Within DFT-PBEsol, rhombohedral scandium titanium nitride (Sc5Ti3N8) in R-3m is found to have a shear modulus of 187 GPa and a Young's modulus of 447 GPa.
Within r2SCAN+rVV10, BaBiSb in P21/m is found to have a computed band gap of 0.00 eV.
Within r2SCAN+rVV10, SmNbO4 in C2/c is found to have a density of 6.63 g/cm³ and an energy above competing phases of -127 meV/atom.
Within DFT-r2SCAN, the (010) facet of orthorhombic Ge2Ta2O7 in Cmc21 (remark: about 1.0 eV more on a face of like energy; the crystal distorts in a learned potential) is found to have a semilocal electron affinity of 3.12 eV and a semilocal ionisation energy of 5.48 eV.
orthorhombic lanthanum nickel antimonide (La2NiSb) in Pnma was studied in r2SCAN+rVV10, where its density equals 6.90 g/cm³, its energy above competing phases equals -19 meV/atom, its cohesive energy equals 4.95 eV/atom and its states at Fermi level equals 0.29 per eV per atom.
tetragonal silver copper indium telluride (AgCu7In8Te16) in I-4 was studied in HSEsol, where its computed band gap equals 1.04 eV.
ScCo2Si2 in I4/mmm was studied in DFT-r2SCAN, where its elongation of the equilibrium shape equals 1, its flatness of the equilibrium shape equals 1.344, its share of the equilibrium shape on its main form of face equals 32 %, its mean surface energy of the equilibrium shape equals 2.18 J/m², its formation energy of a 5 nm particle equals -0.488 eV per atom and its sphericity of the equilibrium shape equals 0.94.
Within r2SCAN+rVV10, the (0001) facet of ilmenite-type TiZnO3 is found to have a semilocal electron affinity of 3.11 eV and a semilocal ionisation energy of 6.58 eV.
Within DFT-r2SCAN, hexagonal gadolinium zirconium nickel arsenide (GdZrNi2As2) in P63/mmc (remark: the magnetic order is undecided) is found to have a largest atomic moment of 7.04 μB, a magnetisation of 0.00 T, a size of the spin polarisation at Fermi level of 0.00 % and a lead of parallel spins over the best other order of -2 meV per magnetic atom.
Within DFT-HSE06, orthorhombic potassium magnesium telluride (K2MgTe2) in Ibam is found to have a computed band gap of 3.26 eV.
Within DFT-HSE06, inverse trirutile Cr2WO6 in P42/mnm is found to have a computed band gap of 2.80 eV.
monoclinic Cu2SiSe3 in Cc was studied in r2SCAN+rVV10, where its formation energy equals -0.34 eV per atom.
orthorhombic zirconium tantalum carbide (ZrTa3C) in Pnma was studied in DFT-r2SCAN, where its shear modulus equals 95 GPa and its Young's modulus equals 245 GPa.
Within r2SCAN+rVV10, the (001) facet of orthorhombic hafnium titanium oxide (HfTi2O) in Cmmm is found to have a surface energy of 2.79 J/m².
Within DFT-r2SCAN, the (10-10) surface of CaIn2P2 in P63/mmc is found to have a surface energy of 0.75 J/m².
Within the study of a defect (r2SCAN, against HSE06's band edges), V on Ti's site in Ti3GeO8 in C222 is found to have a defect's formation energy in mid-gap, under the growth that favours it of -0.20 eV.
Within DFT-r2SCAN, tetragonal titanium gallium aluminum germanide (Ti4Ga2AlGe5) in I-4m2 is found to have a bulk modulus of 118 GPa.
Within r2SCAN+rVV10, tetragonal magnesium cadmium zinc telluride (MgCd2ZnTe4) in I-4 (spin-restricted) is found to have a computed band gap of 1.75 eV.
Y4Ni3Zn in Pm was studied in DFT-r2SCAN, where its bulk modulus equals 76 GPa.
Within r2SCAN+rVV10, the (010) facet of orthorhombic BiBaO2Cl in Cmcm is found to have an ionization energy of 6.02 eV.
Within r2SCAN, against HSE06's band edges, Cr on Y's site in La3YO6 in R-3 is found to have a defect's donor level, below the conduction-band bottom of 3.33 eV, a defect's acceptor level, above the valence-band top of 4.80 eV and a defect's deepest level, from the nearer band edge of 2.06 eV.
tetragonal La-Pt-In compound LaPt4In6 in I-42m was studied in r2SCAN+rVV10, where its elongation of the equilibrium shape equals 1.02, its flatness of the equilibrium shape equals 1, its share of the equilibrium shape on its main form of face equals 19 %, its mean surface energy of the equilibrium shape equals 1.37 J/m², its formation energy of a 5 nm particle equals -0.495 eV per atom and its sphericity of the equilibrium shape equals 0.97.
Within DFT-r2SCAN, tetragonal La-Mg-Al compound LaMg4Al2 in P42/mnm is found to have a volume of 23.6 Å³ per atom.
Within DFT-r2SCAN, monoclinic zirconium cobalt phosphide (Zr2CoP) in P21/m is found to have a formation energy of -0.96 eV per atom.
The (10-17) facet of rhombohedral La2NBr2 in R-3m was studied in r2SCAN+rVV10, where its surface energy equals 0.26 J/m².
cubic Ta-W compound TaW7 in Im-3m was studied in DFT-r2SCAN, where its formation energy equals -0.06 eV per atom.
orthorhombic tin iridium oxide (SnIrO4) in Cmmm was studied in DFT-r2SCAN, where its formation energy equals -1.31 eV per atom.
Y2TiSnO7 in Imma was studied in r2SCANh, where its volume equals 12.1 Å³ per atom.
Within DFT-PBEsol, Zr2TaC3 in I4/mmm is found to have a shear modulus of 200 GPa and a Young's modulus of 481 GPa.
Sr15PbIn16O40 in P1 was studied in r2SCANh, where its computed band gap equals 2.33 eV.
The (0001) facet of rhombohedral La-Cu compound La3Cu2 in R-3 was studied in DFT-r2SCAN, where its surface energy equals 0.79 J/m².
orthorhombic Ba-Rh compound Ba2Rh3 in Cmce was studied in DFT-r2SCAN, where its density equals 7.94 g/cm³, its energy above competing phases equals -22 meV/atom, its cohesive energy equals 4.28 eV/atom and its states at Fermi level equals 0.58 per eV per atom.